Calculated properties

Within r2SCAN+U shifted to the HSE06 gap, PuCoNiO₆ (#163) is found to have a calculated onset above band gap of 0.10 eV, an onset of direct absorption at 10 per μm of 2.51 eV, a direct absorption at 589 nm of 0.00 per μm and an efficiency of an ideal solar cell 0.5 μm thick by direct absorption of 16.4 %. Within r2SCAN+rVV10, Ba3Al2Bi4 (C2/c) is found to have a field gradient Vzz (Al) of -0.25 ×10²¹ V/m², a field gradient's asymmetry (Al) of 0.83, a quadrupole coupling size (Al) of 0.901 MHz and a highest NQR line (Al) of 0.245 MHz. PdP₂S₆ (#5) was studied in r2SCAN+rVV10 shifted to the HSE06 gap, where its refractive index at long wavelengths equals 3.36, its electronic permittivity equals 11.3, its refractive index at 589 nm equals 3.59, its birefringence at long wavelengths equals 0.641, its birefringence at 589 nm equals 0.400 and its onset of direct absorption at 1 per μm equals 1.51 eV. Within r2SCAN+U+rVV10, PdNiF₂ (#166) is found to have a density of 6.03 g/cm³. Zn₃Ir₂Mg₂ (#12) was studied in r2SCAN, where its width of hyperbolic range equals 0.00 eV and its mean interband ε2 from 800 to 2500 nm equals 39. Ba6Si2I3Br (C2/m) was studied in r2SCAN+rVV10, where its states at Fermi level with spin-orbit coupling equals 0.14 per eV per atom. InIrBa₂N (#123) was studied in r2SCAN+rVV10, where its electrons per atom (filled shells, Ba 5p) equals 5.9, its band centre from the Fermi level (filled shells, Ba 5p) equals -13.64 eV, its electrons per atom (filled shells, Ir 5d) equals 7.7, its band centre from the Fermi level (filled shells, Ir 5d) equals -2.72 eV, its electrons per atom (filled shells, In 5s) equals 1.7 and its band centre from the Fermi level (filled shells, In 5s) equals -5.21 eV. NaGaGeTe3 (Cmcm) was studied in r2SCAN+rVV10, where its field gradient Vzz (Na) equals 0.30 ×10²¹ V/m², its field gradient's asymmetry (Na) equals 0.20, its quadrupole coupling size (Na) equals 0.762 MHz, its highest NQR line (Na) equals 0.384 MHz, its field gradient Vzz (Ga) equals -4.69 ×10²¹ V/m² and its field gradient's asymmetry (Ga) equals 0.59.